Simulation summary

[TASK on r²SCAN geometries] AlP (F-43m) at a substitutional Si doping level of 3.8×10²⁰ cm⁻³ (P-site dopant fraction x = 1.56%), periodic impurity array (q = 0), undoped r2SCAN latt. params., site sym. -43m, w/o SOC (remark: not checked against measurements; another form is close in energy, and other methods may prefer it; its carriers are neither clearly free nor bound): shift of the conduction band minimum on doping, referenced to the host atomic cores = 0.013 eV, CBM spectral weight = 100 %, Si-projected weight of the conduction-band edge = 0.5 %, exchange splitting of the conduction band minimum (minority minus majority spin) = 0.003 eV
[LAK on r²SCAN geometries] c-Ge (Fd-3m) at a substitutional Mn doping level of 6.8×10²⁰ cm⁻³ (atomic fraction 1.56%), non-SOC calculation, ordered array of neutral impurities, host at its undoped r2SCAN lattice constants, conduction band edge defined at L (remark: not checked against measurements; its carriers are neither clearly free nor bound): shift of the conduction band minimum on doping, referenced to the host atomic cores = 0.077 eV, CBM spectral weight = 90 %, Mn-projected weight of the conduction-band edge = 0.6 %, exchange splitting of the conduction band minimum (minority minus majority spin) = -0.028 eV
[DFT-r2SCAN] β-phase Ga₂O₃ (C2/m) at a doping level of 3.2×10²¹ cm⁻³ (I substituting for 5.56% of the O atoms), periodic array of neutral dopants, site next to 3 Ga (1 tetrahedral), undoped r2SCAN lattice, no SOC (remark: not checked against measurements): shift of the conduction band minimum on doping, referenced to the host atomic cores = 0.026 eV, CBM spectral weight = 84 %, I-projected weight of the conduction-band edge = 2.5 %
[TASK on r²SCAN geometries] c-Si (Fd-3m) at a substitutional Mg doping level of 7.7×10²⁰ cm⁻³ (atomic fraction 1.56%), neutral dopants in a periodic supercell, undoped r2SCAN lattice parameters, without SOC (remark: not checked against measurements; its carriers are neither clearly free nor bound): shift of the conduction band minimum on doping, referenced to the host atomic cores = 0.074 eV, CBM spectral weight = 96 %, Mg-projected weight of the conduction-band edge = 0.4 %, exchange splitting of the conduction band minimum (minority minus majority spin) = 0.026 eV
[LAK on r²SCAN geometries] SiGe (F-43m) with Mn on 1.56% of the Ge sites (3.7×10²⁰ cm⁻³), ordered alloy, periodic array of neutral dopants, at the undoped r2SCAN lattice, no spin-orbit coupling (remark: not checked against measurements; its carriers are neither clearly free nor bound): shift of the conduction band minimum on doping, referenced to the host atomic cores = 0.005 eV, CBM spectral weight = 87 %, Mn-projected weight of the conduction-band edge = 12 %, exchange splitting of the conduction band minimum (minority minus majority spin) = -0.085 eV